{"compound": "D022 niobium trialuminide", "space_group": "I4/mmm", "system": "+2.25% [110]/[001] shear strain", "method": "r²SCAN", "computed bandgap [eV]": 0.00, "experiment": "unstrained NbAl3 (phase not stated): band gap = 0 eV (metallic, no gap)"}
{"compound": "SnGeSeTe", "space_group": "Pmc2₁", "system": "(100) biaxial strain, ε = +2%", "method": "LDA", "computed bandgap [eV]": 0.27}